{"formula": "free-standing HfO2 slab (parent phase: tetragonal P42/nmc, orientation: (101), cation layers: 6)", "case": "indexed on a 3.6 × 3.6 × 5.2 Å cell, with 2 H2O taken up on each face, doped with 2 N for O and 1 O vacancy per 45 Å² cell, dopants in the outermost cation layer at the face with the lower vacuum level before doping", "xc": "one-shot HSE06 on r2SCAN+rVV10 orbitals and geometries", "remark": "not checked against measurements; the doped film is only metastable", "ΔE_sol (reactant NH3, product H2O) [eV per N]": 1.309}